First-principles data

CuPt-ordered GaAlAs2 (R3m), +0.75% uniaxial strain along [0001] / PBEsol / orientationally averaged effective hole mass (harmonic average) 0.137 m0 / strain energy 0.486 meV/atom / uniaxial stress (tension positive) 0.937 GPa
orthorhombic GeZrO₄ (Cmmm, no. 65) / PBEsol / calculated minimum vertical band gap 1.345 eV
Ru6Ir (P-3m1), +1.6% biaxial strain in the (10-10) plane / PBEsol / V/N 14 A^3/atom
hexagonal Pd₆Ge₂Si (P-6, no. 174), [0001], [11-20] shear strain component = +2.25% / PBEsol / density of electronic states g(E) within roughly 0.2 eV on either side of the Fermi level 0.222 states/eV per atom
monoclinic Sn₂GeSiO₈ (C2, no. 5) / SevenNet-0 (machine-learned potential) / Voigt–Reuss–Hill shear modulus 15.12 GPa / Hill-averaged Young's modulus 30.65 GPa / Poisson's ratio (Voigt–Reuss–Hill average) 0.013 / longitudinal sound velocity vl (polycrystalline) 2.897 km s⁻¹ / polycrystalline shear wave velocity 2.034 km s⁻¹ / θD from the mean sound velocity 252.4 K
trigonal ZrMoSe₃Te (P3m1, no. 156) / r²SCAN+rVV10 / cell parameter a 3.522 Å / unit-cell edge length c 13.47 Å / density ρ 6.332 g/cm³ / average nearest-neighbor distance 2.652 Å / shortest Te nearest-neighbour distance 2.906 Å / largest Te–ligand distance in the first coordination shell 2.906 Å
orthorhombic TiWCN (Pmm2, no. 25) / r2SCAN / density of electronic states g(E) within roughly 0.2 eV on either side of the Fermi level 0.607 states/eV per atom / average vF 2.560 10⁵ m/s
W2S3Se, sheet / LDA (remark: doubtful) / ionisation energy 5.5 eV
orthorhombic Ti₄V₃MoN₄ (Pmm2, no. 25) / PET-MAD-S 1.6 (machine-learned potential) / lowest q = 0 optical phonon frequency ν_opt (minus sign if imaginary) 139.6 cm-1
rock-salt ZrN (Fm-3m), -3% biaxial strain in the (001) plane / RPBE / lowest q = 0 optical phonon frequency ν_opt (minus sign if imaginary) 429.9 cm-1
NaCl-type NaH, -2.4% [001] uniaxial strain / PBEsol / electron effective mass m* 0.46 m0
trigonal GaB₅P₆ (P31m, no. 157) / PBE / orientationally averaged effective hole mass (harmonic average) 0.338 m0 / Voigt–Reuss–Hill shear modulus 127.1 GPa / Hill-averaged Young's modulus 293.6 GPa / second-order elastic constant C11 326.1 GPa / second-order elastic constant C12 63.06 GPa